At the RPBE//rev-vdW-DF2 level, Ir(acac)(CO)2 on Ir(111) at a precoverage of 23.0 B per nm² (1.61 nm² cell, acac: acetylacetonate) (remark: the same calculation in rev-vdW-DF2 missed its lab check on clean surfaces; the layer has a lower arrangement that the search missed; the search may have missed a lower arrangement of the layer) shows an adsorption energy (negative if bound) of -0.58 eV.
According to r²SCAN + Landauer transport, the Mo_Al defect at the Σ9 (221)[1-10] symmetric tilt GB in CsCl-type NiAl (4.06 solute atoms per nm²) (remark: this method missed its lab check on pure metals' clean boundaries; a lower structure may exist; may not be converged) has a specific resistance added to the clean boundary's of 0.54 fΩ m², a specific resistance of 1.65 fΩ m², a mean electron reflection probability of 63.6 % and a Landauer conductance per area of 0.3856 ×10¹⁵ S/m².
At the r²SCAN with HSE06 band edges level, a Mo-for-Zn substitution in ordered inverse spinel Zn2SnO4 in P4_122 (on the 4a site with 6 O neighbours at a mean 2.13 Å, with the pure elements as reservoirs) (remark: a lower state may be missing; not checked against measurements) shows a formation energy with Fermi level in mid gap of -1.27 eV and a most stable charge with Fermi level in mid gap of 2 e.
At the r2SCAN level, an In atom (bonded to 5 O at 2.05 to 2.32 Å) in amorphous In-Zn mixed oxide with a molar In-to-Zn ratio of 1:1 (defect-free, quenched sample 6) (remark: such values missed their lab check, which had only other elements; a learned potential made the glass) shows a quadrupole coupling C_Q of ¹¹⁵In of 242 MHz and a field-gradient asymmetry η of 0.33.
According to ωB97M-V//ωB97X-D3(BJ), the gas-phase protolysis NiCp2 + HBr → NiCpBr + CpH has a Eckart tunneling factor at the highest transition state (100 °C) of 1, a Eckart tunneling factor at the highest transition state (200 °C) of 1, a Eckart tunneling factor at the highest transition state (300 °C) of 1 and a Eckart tunneling factor at the highest transition state (400 °C) of 1.
According to PBEsol, the band of the symmetric Ru-Si stretch of SiH bonded to three Ru (mixed with the wag of H bonded to Ru and Si; one mode per cell) at the reacting site before the step Cl* + SiH3* → SiH3Cl (earlier: SiH3Cl dissociates at its bond to Cl) on bare Ru(0001) (1.0 nm² cell) (remark: not checked against measurements) has an infrared intensity (per cell, field normal to the surface) of 1.9 km/mol.
At the rev-vdW-DF2 level, a substitutional H atom in the top layer of Pd(100) (H sits at the side of the vacancy, whose formation is included) (remark: this method missed its lab check on pure metals) shows a substitution energy (H taken from gaseous ½ H2, Pd returned to solid Pd) of 0.18 eV and a segregation energy (from the like site 3.9 Å deep, negative if this site is favored) of -0.80 eV.
According to LAK on r²SCAN geometries, a Zn atom (bonded to 4 O; 3.07 Å from the defect) at an O vacancy with one H 3.4 Å away (charge -1; as H on metal; the missing O was bonded to 3 In and 1 Zn; the metals nearest to the vacant site are In at 1.7 Å, Zn at 2.0 Å, Zn at 2.2 Å, Zn at 2.7 Å and Zn at 3.0 Å) in amorphous In-Zn mixed oxide with a molar In-to-Zn ratio of 1:3 (remark: such values missed their lab check; a learned potential made the glass; it may ionize in a larger cell; metals trap two of the electrons, and in HSE06 such forms are almost never as stable as charge +1) has a quadrupole coupling C_Q of ⁶⁷Zn of 12.4 MHz.